crystal; space group; system; functional; remark; result
the reaction MoOCl4* → MoCl4* + O* on Mo(110) precovered with 10.7 CO per nm²; -; 1.12 nm² cell; rev-vdW-DF2; "this method puts whole depositions too far uphill; a pose with a barely broken bond is lower; an adsorbed state may be short-lived; it may split as it lands; a ligand has nearly left the adsorbed molecule"; energy change of the surface reaction, each species adsorbed on its own -1.61 eV
amorphous GaZnO_x (Ga/Zn = 5/1); -; "Ga atom (bonded to 5 O; 2.57 Å from the defect) at interstitial H (charge +1; as a hydroxyl; nearest metals Ga at 2.4 Å, Ga at 2.4 Å, Ga at 2.6 Å, Zn at 2.7 Å and Zn at 3.1 Å)"; LAK on r2SCAN geometries; "such values missed their lab check; a learned potential made the glass"; C_Q(⁷¹Ga) 24.6 MHz
otherwise uncovered germanium (001) surface with 2×1 periodicity; -; "reaction Ga(CH3)2* → GaCH3* + CH3* (decomposition of an adsorbed fragment; the group's CH3 moves to a surface Ge atom that is three or more bonds from its site, and its Ga atom bonds to a surface Ge atom that is bonded to its site) at neighbouring atoms of two dimers in one row (Ge-Ga(CH3)2 and Ge-CH3), surface supercell of 2.56 nm²"; r2SCAN+rVV10; the surface rearranged as it relaxed; "bond distance of the new C-Ge bond in the product state 1.98 angstrom; bond distance of the new Ga-Ge bond in the product state 2.34 angstrom"
wurtzite AlN; P63mc; Ca on Al's site next to interstitial H, charge +1, spin 1/2, about C1 symmetry, nucleus: N with 4 Al at 1.85 to 1.90 Å, 2.82 Å from the atom with the most spin; r2SCAN on HSE06 geometries; -; "¹⁴N quadrupole coupling constant e²qQ/h 0.19 MHz; Voronoi atomic spin population ρ 0.063 electrons"
diamond cubic Si; Fd-3m, No. 227; substitutional N dopant paired with a substitutional Al dopant (N_{Si}–Al_{Si}), total magnetic moment 0 μB for q = 0 and 1 μB for q = -1; DD-r2SCAN; -; "offset ΔQ of the potential energy curve minima for charge states 0 and -1 4.58 amu^½ Å; largest single-atom relaxation between charge states 0 and -1 0.59 angstrom"
HfS2(P-3m1):N_S 5.56%, 1.7×10²¹ cm⁻³; -; bulk layered crystal, periodic neutral dopants, undoped r2SCAN+rVV10 lattice, site symmetry 3m; r2SCAN+rVV10; not checked against measurements; "avg. NN bond length at the N atom 2.039 angstrom; displacement of the N atom from its ideal lattice site 0.67 angstrom; average nearest-neighbor distance of the replaced atom in the undoped crystal 2.539 angstrom"
GaN(10-10), with one NH2 on each top Ga and one H on each top N; -; "N atom (in H3N2; bonded to H and N, and to Ga of the surface; accepting an H bond from N) of the adsorbed product of the step NH2* + N2H4 → NHNH2* + NH3, coverage 1.01 per nm²"; HSE06 ΔSCF on r2SCAN+rVV10 geometries; "its lab check passed, but had no case like this; the product may have lower forms"; "BE(N 1s) relative to E_vac of the surface prior to adsorption (single-line experimental calibration) 402.83 eV; ΔE_B(N 1s) relative to the substrate line 1.65 eV"
bare (110)-oriented RuAl surface; -; ordered monolayer of the carboxylic acid C3H6O2 (R-COOH → RCOO* + ½ H2, R = ethyl), packing density 3.19 molecules/nm², 2 per supercell; optB88-vdW on rev-vdW-DF2 geometries; "not checked against measurements; r2SCAN+rVV10's magnetism here may be an artefact"; reaction energy per molecule relative to the uncoated surface and gas-phase molecules (negative = favorable) -1.56 eV
Zn–S bond oxidation in Zn(OH)(H2O)2-SH (ZnS cluster model) by aqueous Br2; -; 1 M etchant, +3 explicit H2O, multi-step oxidation; ωB97M-V/C-PCM//B3LYP-D4; "this method missed its lab check; the vibrations don't confirm a saddle; includes the metal's uptake of water; the metal may hold too few waters"; Gibbs energy of the third activated complex (Zn-Br bond forming) minus the summed Gibbs energies of the individual reactants at 25 °C -150.3 kJ/mol
the reactant complex of the gas-phase abstraction MoO2Cl2 + GeH3 → MoO2Cl + GeH3Cl; -; doublet; PW6B95-D3(BJ)//ωB97X-D3(BJ); not checked against measurements; enthalpy minus the summed enthalpies of the isolated reactants, all at 298 K -27.1 kJ/mol
adsorbate-free monoclinic ZrO2(-111) surface; -; ordered monolayer of the carboxylic acid C8H8O2 (R-COOH → RCOO* + H*, R = benzyl, H* on a surface anion), packing density 2.25 molecules/nm², 1 per supercell; rev-vdW-DF2; not checked against measurements; "reaction energy per molecule relative to the uncoated surface and gas-phase molecules (negative = favorable) -2.92 eV; ΔE_rxn per unit area (vs uncoated surface + gas, negative if exothermic) -6.6 eV/nm²"
SiO2 on 4H-SiC(0001) and (000-1); -; "C atom (bonded to 4 Si at 1.86 to 1.91 Å; 3.1 Å from the defect's centre; 3.8 Å into the 4H-SiC from the interface at the Si face (0001) of 4H-SiC) at a C vacancy (charge +2; 6.4 Å into the 4H-SiC from the interface at the Si face (0001) of 4H-SiC) in a stack"; PBEsol ΔSCF on HSE06 geometries; "atoms' shifts narrowly missed their lab check; one small model of the interface"; "defect-induced shift in the C 1s binding energy of the same atom 0.84 eV; initial-state component of the C 1s CLS vs. the same atom in the defect-free cell 0.99 eV; contribution of final-state screening to the carbon 1s XPS shift compared with the same atom without the defect -0.15 eV"
beta-Ga2O3; C2/m, No. 12; interstitial Si (Si_{i}), +4 charge state, 1 × 10²⁰ defects per cm³, excluding scattering by free carriers, isotropic average; HSE06 (partly with r2SCAN force constants) + T-matrix and Boltzmann transport; "the same calculation in r2SCAN missed its lab check on dopants that give free carriers; the defect's scattering is probably a little low; probably a little high, from the phonon mesh; rough, as a distortion around the defect is nearly unstable"; "relative reduction in κ_ph (300 K) 49 %; 300 K thermal resistivity rise due to defects 59 m K/kW"
amorphous In-Ga-Zn oxide (In:Ga:Zn = 3:1:1); -; "Ga atom (with a share of the trapped electrons; neighbours O at 1.88, 1.89 and 2.01 Å; nearest metal In at 2.80 Å; 1.45 Å from the defect) at an O vacancy (charge 0; the missing O was bonded to 2 In, 1 Ga and 1 Zn; nearest metals Ga at 1.4 Å, In at 2.0 Å, In at 2.2 Å, Zn at 2.6 Å and Ga at 3.2 Å)"; HSE06 ΔSCF on r2SCAN geometries; "not checked against measurements; a learned potential made the glass; it may ionize in a larger cell"; gallium 2p core-level binding energy minus its mean value in the film without defects -0.72 eV
supported Re_4 cluster on bare m-HfO2(-111); -; lowest-energy 3D or upright configuration; r2SCAN+rVV10; -; "smallest Re-Re separation within the cluster 2.26 angstrom; minimum distance to surface O atoms 2.00 angstrom; sum of the Bader charges of the cluster atoms 0.40 e; Hirshfeld-partitioned net spin moment on the supported cluster 0.0 μB; adhesion energy of the cluster to the support, without cluster relaxation energy (positive = attractive) 6.77 eV"
dissociation of adsorbed IrCl(CO)3 to adsorbed IrCl(CO)2 and CO on the Ir(111) surface with NH preadsorbed at a coverage of 5.8 nm⁻²; -; A = 1.03 nm²; RPBE//rev-vdW-DF2; "a bond is so stretched that an adsorbate may be little more than its pieces; the layer rearranges into a higher form than its reference, and a lower one may exist"; reaction barrier measured from the adsorbed reactant 0.55 eV